{"formula": "Cu6TiNbS8", "sg": "P-4m2", "xc": "r²SCAN", "V_zz at the Ti nucleus [×10²¹ V/m²]": -0.08, "EFG asymmetry parameter η at the Ti site": 0.00, "unsigned quadrupole coupling constant (QCC) of Ti [MHz]": 0.478, "highest Ti NQR frequency [MHz]": 0.103, "V_zz at the Nb nucleus [×10²¹ V/m²]": 0.23, "EFG asymmetry parameter η at the Nb site": 0.00}
{"formula": "TlSbO3", "sg": "P6322", "xc": "r²SCAN+rVV10 shifted to the HSE06 gap", "n(E ⊥ c) at 589 nm": 2.17, "refractive index at 589 nm for light polarized along c": 2.13}
{"formula": "SrIrInSn", "sg": "R3m", "xc": "r²SCAN", "average Bader volume per Sr atom [Å^3]": 20.8, "average Bader volume per Ir atom [Å^3]": 29.7, "average Bader volume per In atom [Å^3]": 28.0, "average Bader volume per Sn atom [Å^3]": 26.1}
{"formula": "AgCl3", "sg": "R-3m", "xc": "r²SCAN+rVV10", "ab-plane effective electron mass [m_e]": 1.2, "conduction-band effective mass along c [m_e]": 0.21}
{"formula": "C5H3NO5", "sg": "C2/c", "xc": "r²SCAN+rVV10 shifted to the HSE06 gap", "long-wavelength index of refraction": 1.83, "electronic dielectric constant": 3.34, "RI at 589 nm": 1.94, "long-wavelength birefringence": 0.313, "optical birefringence at 589 nm": 0.413, "V_d": 8.0}
{"formula": "SrZn2GaGe", "sg": "Imm2", "xc": "r²SCAN", "real relative permittivity (n² − k²) at 633 nm": 10, "dielectric loss factor ε″ at 633 nm wavelength": 20}
{"formula": "CaMg3Cu2", "sg": "P6/mmm", "xc": "r²SCAN", "closest Mg–Cu contact distance [Å]": 2.70, "closest Ca–Cu contact distance [Å]": 3.37}
{"formula": "CaAg2SiTe4", "sg": "I222", "xc": "HSE06", "theoretical band gap E_g [eV]": 0.00}
{"formula": "Pb2OsO6", "sg": "P21/c", "case": "recoil-free γ-ray resonance absorption by osmium-189", "xc": "r²SCAN", "Os IS (vs. 189Ir source) [mm/s]": -2.14}
{"formula": "Ba2Pd3As3", "sg": "Immm", "xc": "r²SCAN", "real relative permittivity (n² − k²) at 633 nm": 2.2, "dielectric loss factor ε″ at 633 nm wavelength": 11}
{"formula": "Ba2Pt4ZnAs3", "sg": "P-4m2", "xc": "r²SCAN", "interband imaginary permittivity ε″ at 0.5 eV": 43, "interband imaginary permittivity ε″ at 0.75 eV": 20, "interband imaginary permittivity ε″ at 1 eV": 17, "interband imaginary permittivity ε″ at 1.25 eV": 15, "interband imaginary permittivity ε″ at 1.5 eV": 16, "interband imaginary permittivity ε″ at 2 eV": 14}
{"formula": "CeFe2Al8", "sg": "Pbam", "xc": "r²SCAN", "average Bader volume per Ce atom [Å^3]": 21.5, "average Bader volume per Fe atom [Å^3]": 29.8, "average Bader volume per Al atom [Å^3]": 12.2}